Computed values

With HISS, we obtain for P substituting for O in Li2O (Pnma) (25% P doping) (remark: doubtful) a total spin magnetic moment of the cell of 0.500 μB and a largest local magnetic moment (spin contribution) of 0.338 μB. With rVV10, we obtain for Cu substituting for Zn in CdSnZnO3 (P21/m) (1 in 4) a total spin magnetic moment of the cell of 1 μB and a largest local magnetic moment (spin contribution) of 0.552 μB. With r2SCAN, we obtain for Tl substituting for Cd (site 1 of 5) in Cd5STe4 (Cm) (1 out of 15) (remark: doubtful) a total spin magnetic moment of the cell of 0.111 μB and a largest local magnetic moment (spin contribution) of 0.019 μB. Calculations on Si substituting for Mo in 3R-MoS2 (R3m) (1 out of 12) with r²SCAN+D3(BJ)-ATM yield a total spin magnetic moment of the cell of 2 μB and a largest local magnetic moment (spin contribution) of 0.254 μB.